Calculated properties

r2SCAN ΔSCF on r2SCAN+rVV10 geometries gives a C atom (bonded to 2 O, and to N of the surface) of intact adsorbed CO2 on bare β-Si3N4(0001) (coverage 0.67 per nm²) (remark: not checked against measurements; the surface is metastable, as it has a lower form) an initial-state C 1s chemical shift referenced to C bonded to 2 O atoms in the free CO2 molecule of 1.60 eV.
r2SCAN ΔSCF on r2SCAN+rVV10 geometries predicts that a C atom (in CHO2; bonded to H and 2 O) of the adsorbed product of the step OH* + HCOOH → O2CH* + H2O on anatase TiO2(001) hydroxylated to 4.7 terminal OH groups/nm² (coverage 0.78 per nm²) (remark: not checked against measurements; the real surface's full reconstruction is left out; the product may have lower forms) has an initial-state effect on the carbon 1s binding-energy shift with respect to C bound to H and 2 O in gas-phase HCOOH of 1.23 eV.